First-principles data

rev-vdW-DF2 run on Ru(CH3C(O)CC(CH3)O)(acac)2 adsorbed on Ru/Si-terminated CsCl-type RuSi(110), acac: acetylacetonate finished: shortest Ru–Si bond length between adsorbate and surface = 2.52 Å, shortest ruthenium-ruthenium bond from adsorbate to surface = 2.93 Å, shortest C–Ru bond length between adsorbate and surface = 2.13 Å, shortest O–Si bond length between adsorbate and surface = 1.80 Å, longest C-C bond length in the adsorbate = 1.51 Å, r_max(Ru–O), adsorbate-internal bonds = 2.17 Å